SrCeN2 (space group R-3m)
functional: r2SCAN, averaged at 300 K, over all directions
mean hole mass: 1.13 mₑ

BaSrInSbO6 (space group F-43m)
functional: r2SCAN, averaged at 300 K, over all directions
mean hole mass: 2.02 mₑ

Sc2MoO6 (space group P42/mnm)
functional: r2SCAN+rVV10, without spin-orbit coupling, averaged at 300 K, over all directions
mean hole mass: 2.11 mₑ

RbYZnS3 (space group Cmcm)
functional: r2SCAN+rVV10, without spin-orbit coupling, averaged at 300 K, over all directions
mean hole mass: 0.93 mₑ

CaGeSe2 (space group P21/c)
functional: r2SCAN+rVV10, without spin-orbit coupling, averaged at 300 K, over all directions
mean hole mass: 0.26 mₑ

BeTe (space group F-43m)
functional: r2SCAN+rVV10, averaged at 300 K
mean hole mass: 0.41 mₑ

Sc3IrO6 (space group R-3)
functional: r2SCAN, averaged at 300 K, over all directions
mean hole mass: 3.78 mₑ

NaTbP2S6 (space group P-1)
functional: r2SCAN, averaged at 300 K, over all directions
mean hole mass: 2.10 mₑ

AgZnGaTe3 (space group Cm)
functional: r2SCAN+rVV10, averaged at 300 K
mean hole mass: 0.46 mₑ

RbNd2CuS4 (space group Cmcm)
functional: r2SCAN+rVV10, without spin-orbit coupling, averaged at 300 K, over all directions
mean hole mass: 1.59 mₑ

RbHg(NO3)Cl2 (space group P63/mmc)
functional: r2SCAN+rVV10, averaged at 300 K
remark: or more
mean hole mass: 50.00 mₑ

Cs2W(O2)4 (cesium tetraperoxotungstate) (space group P21/c)
functional: r2SCAN+rVV10, averaged at 300 K
mean hole mass: 33.88 mₑ

Cd2Ge2AsP3 (space group C2)
functional: r2SCAN, without spin-orbit coupling, averaged at 300 K, over all directions
mean hole mass: 0.30 mₑ

Mg5SeS4 (space group R-3m)
functional: r2SCAN, averaged at 300 K, over all directions
mean hole mass: 1.12 mₑ

TlSmS2 (space group R-3m)
functional: r2SCAN, averaged at 300 K, over all directions
mean hole mass: 0.38 mₑ

chalcopyrite silver aluminium selenide
functional: r2SCAN+rVV10, averaged at 300 K
mean hole mass: 1.13 mₑ